Calculated properties

Q: What does rev-vdW-DF2 give for Al(Me-amd)I adsorbed on Al-terminated Ni2Al3(10-11) (Me-amd: N,N'-dimethylacetamidinate)?
A: The C-C bond length of the adsorbed species is 1.52 Å and the Al-I bond length of the adsorbed species is 2.54 Å.